First-principles data

According to r2SCAN+rVV10, 2H-niobium diselenide (P63/mmc) (under biaxial strain of +1.5% in the (0001) plane) has a calculated Eg of 0.00 eV. In the lab, unstrained NbSe2 (P63/mmc) shows a band gap of 0 eV (a metal, no gap).